According to hybrid DFT (HSE06), MnPt$_{2}$Se$_{6}$ (space group P$\bar{3}$1m, trigonal) has a calculated least direct gap of 0.45 eV and a calculated band gap with spin-orbit coupling of 0.42 eV. At the HSEsol level, chalcopyrite CdGeP2 (space group I-42d) shows a calculated least direct gap of 1.77 eV and a density of 4.69 g/cm³. In experiments on CdGeP2 (I-42d), the band gap is 1.8 eV (0 K) and the density is 4.48 g/cm³ (chalcopyrite).